Computed values

[HISS] O vacancy with 2 added H atoms near the amorphous Al2O3/amorphous InGa3Zn2O8 interface, at a depth of 1.1 Å in amorphous InGa3Zn2O8 from interface 1 (remark: one site in one model; the glass itself may hold the carrier; the passivant doesn't stay bonded at the defect; includes a wider rearrangement of the stack; the same calculation in HSE06 missed its lab check): transition level above valence band of amorphous InGa3Zn2O8 (+4/+2) = 2.92 eV